{"formula": "interstitial N at the coincidence interface of Al3Sc(111) with Ti-terminated TiN(111)", "case": "one solute atom per 0.87 nm², matched at 1:4 surface cells, rotated by 0°, TiN strained by -3.4% and -3.4%", "xc": "RPBE", "remark": "the same calculation in r2SCAN missed its lab check; an idealized interface, with no sites tried inside the TiN; the conductor would break within itself first", "Rice-Wang strengthening energy per solute atom (positive = strengthening, negative = embrittling), solute remaining on the TiN surface [eV]": -1.07}
{"formula": "O at the Σ3 (112)[11̄0] symmetric tilt grain boundary of bcc Mo", "case": "one solute atom per 0.73 nm²", "xc": "PBEsol", "remark": "only its sign in r2SCAN was checked against measurements", "change in ideal work of separation per segregant atom, Rice-Wang thermodynamic model, segregant at its most favourable site on either fracture surface (negative if embrittling) [eV]": -2.49}
{"formula": "Au impurity at the Σ5 (210)[001] symmetric tilt grain boundary in face-centered cubic Cu", "case": "one solute atom per 0.86 nm²", "xc": "r2SCAN", "remark": "only its sign was checked against measurements", "change in ideal work of separation per segregant atom, Rice-Wang thermodynamic model, segregant at its most favourable site on either fracture surface (negative if embrittling) [eV]": -0.08, "change in the Griffith work of interfacial separation due to the solute (most stable site on either fracture surface) [J m-2]": -0.01}
{"formula": "As replacing Si at the (101) twin boundary in NiSi with the MnP structure", "case": "one solute atom per 1.01 nm²", "xc": "r2SCAN", "remark": "not checked against measurements; the fracture surfaces are metastable", "Rice-Wang change in cleavage work per impurity atom (negative when embrittling), impurity left in place on cleavage [eV]": -1.09, "change in work of separation per area, solute retained at the site exposed by cleavage [J m-2]": -0.17, "E_seg^FS (substitutional in bulk NiSi → as-cleaved surface site, negative = bound) [eV]": -1.34}
{"formula": "H impurity at the Σ7 (321)[1̄11] symmetric tilt grain boundary of face-centered cubic Ir", "case": "one solute atom per 0.83 nm²", "xc": "PBEsol", "remark": "only its sign in r2SCAN was checked against measurements", "change in ideal work of separation per segregant atom, Rice-Wang thermodynamic model, segregant at its most favourable site on either fracture surface (negative if embrittling) [eV]": -1.05}
{"formula": "P substituting for W at the (112)[1-10] symmetric tilt grain boundary in C11b WSi2", "case": "one solute atom per 0.82 nm²", "xc": "RPBE", "remark": "not checked against measurements", "Rice-Wang change in cleavage work per impurity atom (negative when embrittling), impurity left in place on cleavage [eV]": -1.94}
{"formula": "interstitial H atom at the Σ9 (221)[11̄0] symmetric tilt boundary of CsCl-structured RuAl", "case": "one solute atom per 0.80 nm²", "xc": "PBEsol", "remark": "not checked against measurements", "change in ideal work of separation per segregant atom, Rice-Wang thermodynamic model, segregant at its most favourable site on either fracture surface (negative if embrittling) [eV]": -0.63}
{"formula": "interstitial N at the coincidence interface of NiAl(110) with two sheets of graphene", "case": "one solute atom per 1.04 nm², matched at 9:20 surface cells, rotated by 30°, graphene strained by 0.8% and -1.2%", "xc": "RPBE+D4", "remark": "the same calculation in r2SCAN missed its lab check; an idealized interface, with no sites tried inside the graphene", "Rice-Wang strengthening energy per solute atom (positive = strengthening, negative = embrittling), solute remaining on the NiAl surface [eV]": 0.07}
{"formula": "Ag on the Ti site at the (011) twin boundary in C54 TiSi₂", "case": "one solute atom per 1.13 nm², with a the shortest axis and c the longest", "xc": "RPBE", "remark": "not checked against measurements; the fracture surfaces are metastable", "Rice-Wang change in cleavage work per impurity atom (negative when embrittling), impurity left in place on cleavage [eV]": -1.81}
{"formula": "S substituting Cu at the metastable Σ5 (310)[001] symmetrical tilt grain boundary of θ-CuAl₂", "case": "one solute atom per 0.91 nm²", "xc": "r2SCAN", "remark": "not checked against measurements", "Rice-Wang change in cleavage work per impurity atom (negative when embrittling), impurity left in place on cleavage [eV]": -0.67, "change in work of separation per area, solute retained at the site exposed by cleavage [J m-2]": -0.12, "E_seg^FS (substitutional in bulk CuAl₂ → as-cleaved surface site, negative = bound) [eV]": -2.14}
{"formula": "phosphorus at the coincidence-lattice interface of ruthenium (0001) with the nitrogen-terminated (111) face of TiN", "case": "one solute atom per 1.01 nm², matched at 16:13 surface cells, rotated by 13.9°, TiN strained by 0.3% and 0.3%", "xc": "r2SCAN", "remark": "this method missed its lab check; an idealized interface, with no sites tried inside the TiN", "effect of solute on work of separation, per solute atom, Rice-Wang (positive = cohesion-enhancing, negative = embrittling), Ru-side fracture surface carrying the solute [eV]": -1.82, "change in work of separation per unit area (solute on the Ru fracture surface) [J m-2]": -0.29}
{"formula": "Mn at the Rh Σ11 (113) symmetric tilt GB with [11̄0] tilt axis (fcc)", "case": "one solute atom per 0.84 nm²", "xc": "RPBE", "remark": "only its sign in r2SCAN was checked against measurements", "change in ideal work of separation per segregant atom, Rice-Wang thermodynamic model, segregant at its most favourable site on either fracture surface (negative if embrittling) [eV]": -0.06}
{"formula": "Al substituting for Co at the coincidence interface of Si-terminated CoSi2(111) with N-terminated WC-type TaN(0001)", "case": "one solute atom per 0.86 nm², matched at 7:12 surface cells, rotated by 10.9°, TaN strained by -2.2% and -2.2%", "xc": "PBEsol", "remark": "the same calculation in r2SCAN missed its lab check; an idealized interface, with no sites tried inside the TaN; a lower structure may exist; the clean interface may be only metastable; the conductor would break within itself first; the fracture surfaces are metastable", "Rice-Wang strengthening energy per solute atom (positive = strengthening, negative = embrittling), solute remaining on the CoSi₂ surface [eV]": 0.52}
{"formula": "S occupying a Ni site at the coincidence-site-lattice Σ5 (210)[001] symmetric tilt boundary in fluorite NiSi₂", "case": "one solute atom per 1.30 nm²", "xc": "PBEsol", "remark": "not checked against measurements; the cut leaves faces that lie above the crystal's plain ones", "Rice-Wang change in cleavage work per impurity atom (negative when embrittling), impurity left in place on cleavage [eV]": -1.34}
{"formula": "Bi at the Σ5 (210)[001] symmetric tilt grain boundary in fcc Al", "case": "one solute atom per 0.89 nm²", "xc": "r2SCAN", "remark": "only its sign was checked against measurements", "change in ideal work of separation per segregant atom, Rice-Wang thermodynamic model, segregant at its most favourable site on either fracture surface (negative if embrittling) [eV]": -1.32, "change in the Griffith work of interfacial separation due to the solute (most stable site on either fracture surface) [J m-2]": -0.24}
{"formula": "hcp-Ru STGB (112̄3)[11̄00] with O solute", "case": "one solute atom per 0.83 nm²", "xc": "RPBE", "remark": "only its sign in r2SCAN was checked against measurements", "change in ideal work of separation per segregant atom, Rice-Wang thermodynamic model, segregant at its most favourable site on either fracture surface (negative if embrittling) [eV]": -2.63}